According to SOGGA, a (100)-oriented AlRu₂P surface (space group Cmcm) (7.7 Å film) (remark: doubtful) has a N(E) within ~0.2 eV of EF of 0.464 states/eV per atom. At the HSE12s level, AlW₄Ta₅ (space group P4/mmm) shows a N(E) within ~0.2 eV of EF of 0.457 states/eV per atom. At the BLYP level, a (101)-oriented RuVNb₄ surface (space group P4/mmm) (9.0 Å film) shows a N(E) within ~0.2 eV of EF of 0.991 states/eV per atom. According to r2SCAN, the (101) surface of HfV2Ga4 (space group I4/mmm) (16.0 Å film) has a N(E) within ~0.2 eV of EF of 0.525 states/eV per atom. At the r2SCAN+SOC level, a (100)-oriented Cu₄Pt₃ surface (space group C2/m) (10.4 Å film) shows a N(E) within ~0.2 eV of EF of 0.632 states/eV per atom. According to HSE06, a (101̄0)-oriented RuV₂ surface (space group P3̄m1) (10.7 Å film) has a N(E) within ~0.2 eV of EF of 0.664 states/eV per atom. According to r2SCAN+rVV10, a free-standing 2D crystal of Ta₂PdTe₆ (space group C2/m) (1 layer) has a N(E) within ~0.2 eV of EF of 0.222 states/eV per atom. According to r2SCAN+rVV10, a (112̄0)-oriented GaSrSi surface (space group P6̄m2) (22.9 Å film) has a N(E) within ~0.2 eV of EF of 0.315 states/eV per atom.